DFT results

formula	symmetry	theory	formation energy per atom [eV/atom]	measured
CsLu2TaO6	No. 12	r²SCANh	-3.28	-
LaGa2AlN4	No. 152	r²SCAN	-1.03	-
LaYSb2Te2	P4mm	r²SCAN+rVV10	-1.39	-
HgAs2	P41212	r²SCAN	0.04	-
Ba3CaMg5Bi6	P31m	r²SCANh	-0.89	-
Bi2O2ICl2	No. 2	r²SCAN+rVV10	-1.24	-
germanium(IV) oxide (GeO2)	No. 60	r²SCAN	-1.80	GeO2 (phase not stated): formation enthalpy -129.2 kcal/mol (298 K, apparently amorphous form, calorimetry)
ZnAlSbTe	Pmn21	r²SCAN+rVV10	-0.38	-
Rb2Hg7S8	No. 164	r²SCAN+rVV10	-0.43	-
LiNbO3-type zinc metatitanate	-	HSEsol	-2.59	ZnTiO3 (R-3): formation enthalpy -309.1 kcal/mol (298 K)
Ge5P12S5	No. 6	r²SCAN+rVV10	-0.09	-
PbBi	P63/mmc	r²SCAN	0.08	-
27R-SiC	R3m	r²SCANh	-0.32	SiC (phase not stated): formation enthalpy -65.3 kJ/mol (298 K)
TlBaLaSc2Se2S4	No. 2	r²SCAN	-2.01	-
TlMg2SbO6	No. 146	r²SCAN+rVV10	-2.03	-
Fe6GeTe4Se4	C222	r²SCAN	-0.25	-